Si: the Si(001) surface with 4 Ge added, structure f9ba50 / r²SCAN / energy from the start: -3.08 eV